DFT results

| Formula | Case | Method | Remark | avg. bond length (cation layer no. 1 from the higher-vacuum-level surface) [angstrom] | avg. bond length (cation layer no. 2 from the higher-vacuum-level surface) [angstrom] | avg. bond length (cation layer no. 3 from the higher-vacuum-level surface) [angstrom] | avg. bond length (cation layer no. 4 from the higher-vacuum-level surface) [angstrom] | avg. bond length (cation layer no. 5 from the higher-vacuum-level surface) [angstrom] | avg. bond length (cation layer no. 6 from the higher-vacuum-level surface) [angstrom] |
|---|---|---|---|---|---|---|---|---|---|
| c-HfO2 (100) slab in vacuum (Fm-3m, 6 cation layers) | 2 H2O(ads) per side per cell, cell area 25 Å² | r2SCAN+rVV10 | not checked against measurements; the film left that phase as it relaxed, and what it became depends on the search; sensitive to the arrangement of H | 2.124 | 2.125 | 2.132 | 2.131 | 2.130 | 2.127 |